Simulation summary

the aqueous conversion of [Zn(HCO3)(OH)(H2O)4] (octahedral, singlet, ligand bound by 1 O, protonated at O) to [Zn(HCO3)(OH)(H2O)3] (trigonal bipyramidal, singlet, ligand bound by 1 O, protonated at O) (balanced by liquid water; ligand, in any protonation state: carbonate) was studied in ωB97M-V/SMD//B3LYP-D4 with 12 explicit outer waters and a learned potential's vibrations (remark: not checked against measurements; unsure by about 10 kJ/mol), where its standard Gibbs energy difference (products − reactants) at 25 °C equals 1.0 kJ mol⁻¹.
the aqueous conversion of [NbO(C2H4NO2)(OH)2(H2O)] (distorted octahedral, singlet, ligand bound by 1 amine N and 1 carboxyl O) to [NbO(C2H5NO2)(OH)3(H2O)] (octahedral, singlet, ligand bound by 1 carboxyl O, protonated at amine N) (balanced by liquid water; ligand, in any protonation state: glycinate) was studied in ωB97M-V/SMD//B3LYP-D4 with no outer waters (remark: not checked against measurements), where its standard Gibbs energy difference (products − reactants) at 25 °C equals 24.4 kJ mol⁻¹.
the aqueous conversion of [Ba(C3H2O4)(H2O)6] (distorted dodecahedral, singlet, ligand bound by 2 carboxyl O) to [Ba(C3H2O4)(H2O)6] (capped square antiprismatic, singlet, ligand bound by 3 carboxyl O) (ligand, in any protonation state: malonate) was studied in r²SCAN-D4/SMD//B3LYP-D4 with no outer waters (remark: not checked against measurements), where its standard Gibbs energy difference (products − reactants) at 25 °C equals 9.9 kJ mol⁻¹.
Within LC-ωPBE-D3(BJ)/SMD//B3LYP-D4 with no outer waters, the aqueous conversion of [Al(C2H5O7P2)(H2O)4] (octahedral, singlet, ligand bound by 2 phosphoryl O, protonated at alcohol O and phosphoryl O) to [Al(C2H6O7P2)(OH)(H2O)4] (octahedral, singlet, ligand bound by 1 phosphoryl O, protonated at alcohol O and phosphoryl O ×2) (balanced by liquid water; ligand, in any protonation state: 1-hydroxyethane-1,1-diphosphonate) (remark: not checked against measurements) is found to have a standard Gibbs energy difference (products − reactants) at 25 °C of 23.5 kJ mol⁻¹.
the aqueous conversion of [Zr(C2H4NO2)(OH)3(H2O)] (distorted octahedral, singlet, ligand bound by 1 amine N and 1 carboxyl O) to [Zr(C2H4NO2)(OH)3(H2O)2] (capped octahedral, singlet, ligand bound by 1 amine N and 1 carboxyl O) (balanced by liquid water; ligand, in any protonation state: glycinate) was studied in LC-ωPBE-D3(BJ)/SMD//B3LYP-D4 with no outer waters (remark: not checked against measurements), where its standard Gibbs energy difference (products − reactants) at 25 °C equals 18.8 kJ mol⁻¹.
the aqueous conversion of [CoBr(H2O)5]⁺ (octahedral, quartet) to [CoBr(H2O)4]⁺ (trigonal bipyramidal, quartet) (balanced by liquid water) was studied in ωB97M-V/SMD//B3LYP-D4 with no outer waters (remark: not checked against measurements), where its standard Gibbs energy difference (products − reactants) at 25 °C equals 11.7 kJ mol⁻¹.
the aqueous conversion of [CeF3(H2O)5]⁺ (dodecahedral, singlet) to [CeF3(H2O)6]⁺ (tricapped trigonal prismatic, singlet) (atom balance closed with H2O(liq)) was studied in ωB97M-V/SMD//B3LYP-D4 with 12 explicit outer waters and a learned potential's vibrations (remark: not checked against measurements; unsure by about 10 kJ/mol), where its standard Gibbs energy difference (products − reactants) at 25 °C equals 26.0 kJ mol⁻¹.
Within LC-ωPBE-D3(BJ)/SMD//B3LYP-D4 with no outer waters, the aqueous conversion of [Bi(C2H8NO)(OH)(H2O)5]³⁺ (distorted pentagonal bipyramidal, singlet, ligand bound by 1 alcohol OH, protonated at amine N and coordinated alcohol O) to [Bi(C2H8NO)(OH)(H2O)4]³⁺ (pentagonal pyramidal, singlet, ligand bound by 1 alcohol OH, protonated at amine N and coordinated alcohol O) (balanced by liquid water; ligand, in any protonation state: ethanolamine) (remark: not checked against measurements) is found to have a standard Gibbs energy difference (products − reactants) at 25 °C of -8.6 kJ mol⁻¹.
Within LC-ωPBE-D3(BJ)/SMD//B3LYP-D4 with no outer waters, the aqueous conversion of [Co(HPO4)(H2O)5]⁺ (octahedral, singlet, ligand bound by 1 phosphoryl O, protonated at phosphoryl O) to [Co(H2PO4)(OH)(H2O)4]⁺ (octahedral, quintet, ligand bound by 1 phosphoryl O, protonated at phosphoryl O ×2) (balanced by liquid water; ligand, in any protonation state: phosphate) (remark: not checked against measurements) is found to have a standard Gibbs energy difference (products − reactants) at 25 °C of 9.7 kJ mol⁻¹.
the aqueous conversion of [In(OH)3(H2O)3] (octahedral, singlet) to [In(OH)3(H2O)2] (trigonal bipyramidal, singlet) (balanced by liquid water) was studied in ωB97M-V/SMD//B3LYP-D4 with 12 explicit outer waters and a learned potential's vibrations (remark: not checked against measurements; unsure by about 10 kJ/mol), where its standard Gibbs energy difference (products − reactants) at 25 °C equals 15.0 kJ mol⁻¹.
Within PBE0-D3(BJ)/SMD//B3LYP-D4 with no outer waters, the aqueous conversion of [Ni(NH3)5(H2O)]²⁺ (octahedral, triplet) to [Ni(NH3)5]²⁺ (square pyramidal, triplet) (atom balance closed with H2O(liq)) (remark: not checked against measurements) is found to have a standard Gibbs energy difference (products − reactants) at 25 °C of 9.1 kJ mol⁻¹.
the aqueous conversion of [Fe(C4H5NO4)(H2O)3]⁺ (octahedral, sextet, ligand bound by 1 amine N and 2 carboxyl O) to [Fe(C4H6NO4)(OH)(H2O)4]⁺ (octahedral, sextet, ligand bound by 1 carboxyl O, protonated at amine N) (balanced by liquid water; ligand, in any protonation state: L-aspartate) was studied in ωB97M-V/SMD//B3LYP-D4 with 12 explicit outer waters and a learned potential's vibrations (remark: not checked against measurements; unsure by about 10 kJ/mol), where its standard Gibbs energy difference (products − reactants) at 25 °C equals 2.0 kJ mol⁻¹.
the aqueous conversion of [Se(OH)3]⁺ (trigonal pyramidal, singlet) to [Se(OH)3(H2O)]⁺ (seesaw, singlet) (atom balance closed with H2O(liq)) was studied in r²SCAN-D4/SMD//B3LYP-D4 with no outer waters (remark: not checked against measurements), where its standard Gibbs energy difference (products − reactants) at 25 °C equals 1.6 kJ mol⁻¹.
the aqueous conversion of [TiO(C7H3NO4)(H2O)3] (pentagonal bipyramidal, singlet, ligand bound by 2 carboxyl O and 1 ring N) to [Ti(C7H3NO4)(OH)2(H2O)] (octahedral, singlet, ligand bound by 2 carboxyl O and 1 ring N) (balanced by liquid water; ligand, in any protonation state: dipicolinate) was studied in ωB97M-V/SMD//B3LYP-D4 with no outer waters (remark: not checked against measurements), where its standard Gibbs energy difference (products − reactants) at 25 °C equals -2.9 kJ mol⁻¹.
the aqueous conversion of [Sn(NO3)(H2O)3]⁺ (roughly square pyramidal, singlet, ligand bound by 2 O) to [Sn(NO3)(H2O)2]⁺ (pyramidal, with the ion at the apex, singlet, ligand bound by 2 O) (balanced by liquid water; ligand, in any protonation state: nitrate) was studied in ωB97M-V/SMD//B3LYP-D4 with no outer waters (remark: not checked against measurements), where its standard Gibbs energy difference (products − reactants) at 25 °C equals 5.6 kJ mol⁻¹.
the aqueous conversion of [Hf(H3SiO4)(OH)5]²⁻ (octahedral, singlet, ligand bound by 1 O, protonated at O ×3) to [Hf(H2SiO4)(OH)4]²⁻ (octahedral, singlet, ligand bound by 2 O, protonated at O ×2) (balanced by liquid water; ligand, in any protonation state: silicate) was studied in r²SCAN-D4/SMD//B3LYP-D4 with no outer waters (remark: not checked against measurements), where its standard Gibbs energy difference (products − reactants) at 25 °C equals 20.0 kJ mol⁻¹.
Within PBE0-D3(BJ)/SMD//B3LYP-D4 with no outer waters, the aqueous conversion of [Mn(NH3)(H2O)6]²⁺ (pentagonal bipyramidal, sextet) to [Mn(NH3)(H2O)4]²⁺ (trigonal bipyramidal, sextet) (atom balance closed with H2O(liq)) (remark: not checked against measurements) is found to have a standard Gibbs energy difference (products − reactants) at 25 °C of -15.4 kJ mol⁻¹.
the aqueous conversion of [Mn(C2H2N3)(H2O)5]⁺ (octahedral, sextet, ligand bound by 1 ring N) to [Mn(C2H2N3)(H2O)4]⁺ (trigonal bipyramidal, sextet, ligand bound by 1 ring N) (balanced by liquid water; ligand, in any protonation state: 1,2,4-triazole) was studied in LC-ωPBE-D3(BJ)/SMD//B3LYP-D4 with no outer waters (remark: not checked against measurements), where its standard Gibbs energy difference (products − reactants) at 25 °C equals 6.8 kJ mol⁻¹.
the aqueous conversion of [TiO(C2H3O2)(OH)3(H2O)]²⁻ (distorted octahedral, singlet, ligand bound by 1 carboxyl O) to [TiO(C2H3O2)(OH)3]²⁻ (square pyramidal, singlet, ligand bound by 1 carboxyl O) (balanced by liquid water; ligand, in any protonation state: acetate) was studied in PBE0-D3(BJ)/SMD//B3LYP-D4 with no outer waters (remark: not checked against measurements), where its standard Gibbs energy difference (products − reactants) at 25 °C equals -12.9 kJ mol⁻¹.
Within PBE0-D3(BJ)/SMD//B3LYP-D4 with no outer waters, the aqueous conversion of [Co(C2H6O7P2)(H2O)4] (octahedral, quartet, ligand bound by 2 phosphoryl O, protonated at alcohol O and phosphoryl O ×2) to [Co(C2H6O7P2)(H2O)5] (octahedral, quartet, ligand bound by 1 phosphoryl O, protonated at alcohol O and phosphoryl O ×2) (balanced by liquid water; ligand, in any protonation state: 1-hydroxyethane-1,1-diphosphonate) (remark: not checked against measurements) is found to have a standard Gibbs energy difference (products − reactants) at 25 °C of 6.3 kJ mol⁻¹.
the aqueous conversion of [La(NH2OH)(H2O)7]³⁺ (dodecahedral, singlet, ligand bound by 1 O on N, protonated at amine N) to [La(NH2OH)(H2O)8]³⁺ (capped square antiprismatic, singlet, ligand bound by 1 O on NH, protonated at coordinated O on N) (balanced by liquid water; ligand, in any protonation state: hydroxylamine) was studied in r²SCAN-D4/SMD//B3LYP-D4 with no outer waters (remark: not checked against measurements), where its standard Gibbs energy difference (products − reactants) at 25 °C equals -0.4 kJ mol⁻¹.
the aqueous conversion of [TiF(OH)(H2O)4]²⁺ (octahedral, singlet) to [TiF(OH)(H2O)5]²⁺ (pentagonal bipyramidal, singlet) (balanced by liquid water) was studied in ωB97M-V/SMD//B3LYP-D4 with 12 explicit outer waters and a learned potential's vibrations (remark: not checked against measurements; unsure by about 10 kJ/mol; a structure keeps a stray imaginary mode), where its standard Gibbs energy difference (products − reactants) at 25 °C equals 26.0 kJ mol⁻¹.
Within ωB97M-V/SMD//B3LYP-D4 with no outer waters, the aqueous conversion of [MoO2(H3SiO4)2(H2O)2] (distorted octahedral, singlet, ligand bound by 2 O, protonated at O ×6) to [MoO2(H3SiO4)2(H2O)] (trigonal bipyramidal, singlet, ligand bound by 2 O, protonated at O ×6) (balanced by liquid water; ligand, in any protonation state: silicate) (remark: not checked against measurements) is found to have a standard Gibbs energy difference (products − reactants) at 25 °C of 0.1 kJ mol⁻¹.
the aqueous conversion of [Sn(C2H8NO)(OH)(H2O)3]²⁺ (roughly square pyramidal, singlet, ligand bound by 1 alcohol OH, protonated at amine N and coordinated alcohol O) to [Sn(C2H7NO)(H2O)3]²⁺ (square pyramidal, singlet, ligand bound by 1 alcohol OH and 1 amine N, protonated at coordinated alcohol O) (balanced by liquid water; ligand, in any protonation state: ethanolamine) was studied in r²SCAN-D4/SMD//B3LYP-D4 with no outer waters (remark: not checked against measurements), where its standard Gibbs energy difference (products − reactants) at 25 °C equals 1.7 kJ mol⁻¹.
Within r²SCAN-D4/SMD//B3LYP-D4 with no outer waters, the aqueous conversion of [Hg(NH3)(H2O)5]²⁺ (distorted octahedral, singlet) to [Hg(NH3)(H2O)3]²⁺ (seesaw, singlet) (atom balance closed with H2O(liq)) (remark: not checked against measurements) is found to have a standard Gibbs energy difference (products − reactants) at 25 °C of 1.3 kJ mol⁻¹.
the aqueous conversion of [CeCl(OH)(H2O)6]²⁺ (square antiprismatic, singlet) to [CeCl(OH)(H2O)7]²⁺ (tricapped trigonal prismatic, singlet) (atom balance closed with H2O(liq)) was studied in ωB97M-V/SMD//B3LYP-D4 with 12 explicit outer waters and a learned potential's vibrations (remark: not checked against measurements; unsure by about 10 kJ/mol), where its standard Gibbs energy difference (products − reactants) at 25 °C equals 11.0 kJ mol⁻¹.
the [SnF(OH)4(H2O)]⁻(aq) → [SnF(OH)4]⁻(aq) step (octahedral → TBP, both in the singlet state) (atom balance closed with H2O(liq)) was studied in r²SCAN-D4/SMD//B3LYP-D4 with no outer waters (remark: not checked against measurements), where its standard Gibbs energy difference (products − reactants) at 25 °C equals 0.7 kJ mol⁻¹.
the aqueous conversion of [Hf(C2H5O7P2)(OH)(H2O)3] (pentagonal bipyramidal, singlet, ligand bound by 3 phosphoryl O, protonated at alcohol O and phosphoryl O) to [Hf(C2H5O7P2)(OH)(H2O)4] (dodecahedral, singlet, ligand bound by 3 phosphoryl O, protonated at alcohol O and phosphoryl O) (balanced by liquid water; ligand, in any protonation state: 1-hydroxyethane-1,1-diphosphonate) was studied in ωB97M-V/SMD//B3LYP-D4 with 12 explicit outer waters and a learned potential's vibrations (remark: not checked against measurements; unsure by about 10 kJ/mol), where its standard Gibbs energy difference (products − reactants) at 25 °C equals 8.0 kJ mol⁻¹.
the aqueous conversion of [MoO(HO2)(O2)2(H2O)]⁻ (roughly pentagonal bipyramidal, singlet, ligand bound by 5 O, protonated at O) to [MoO(HO2)(O2)2]⁻ (pentagonal pyramidal, singlet, ligand bound by 5 O, protonated at O) (balanced by liquid water; ligand, in any protonation state: peroxide) was studied in ωB97M-V/SMD//B3LYP-D4 with no outer waters (remark: not checked against measurements), where its standard Gibbs energy difference (products − reactants) at 25 °C equals -6.4 kJ mol⁻¹.
Within ωB97M-V/SMD//B3LYP-D4 with no outer waters, the aqueous conversion of [Co(CH2N5)(OH)(H2O)3] (trigonal bipyramidal, quartet, ligand bound by 1 ring N) to [Co(CH2N5)(OH)(H2O)4] (octahedral, quartet, ligand bound by 1 ring N) (balanced by liquid water; ligand, in any protonation state: 5-aminotetrazolate) (remark: not checked against measurements) is found to have a standard Gibbs energy difference (products − reactants) at 25 °C of 3.9 kJ mol⁻¹.
Within LC-ωPBE-D3(BJ)/SMD//B3LYP-D4 with no outer waters, the aqueous conversion of [Si(C2O4)(OH)4]²⁻ (octahedral, singlet, ligand bound by 2 carboxyl O) to [SiO(C2O4)(OH)2]²⁻ (tetrahedral, singlet, ligand bound by 1 carboxyl O) (balanced by liquid water; ligand, in any protonation state: oxalate) (remark: not checked against measurements) is found to have a standard Gibbs energy difference (products − reactants) at 25 °C of 11.4 kJ mol⁻¹.
the aqueous conversion of [Sn(C2H4NO2)(H2O)2]⁺ (distorted seesaw, singlet, ligand bound by 1 amine N and 1 carboxyl O) to [Sn(C2H5NO2)(OH)(H2O)]⁺ (trigonal pyramidal, singlet, ligand bound by 1 carboxyl O, protonated at amine N) (balanced by liquid water; ligand, in any protonation state: glycinate) was studied in PBE0-D3(BJ)/SMD//B3LYP-D4 with no outer waters (remark: not checked against measurements), where its standard Gibbs energy difference (products − reactants) at 25 °C equals 0.7 kJ mol⁻¹.